First-principles data

Crystal	Case	Method	Shortest hydrogen bond (N-H···O, from the adsorbate's H to the acceptor) [Å]	Largest change in N-H bond length on adsorption [Å]
pyrrole adsorbed on Si(100)-(2×1), with one OH and one H on each dimer, and every OH on the same side of the row	coverage 0.85 per nm², intact	r²SCAN+rVV10	1.86	0.013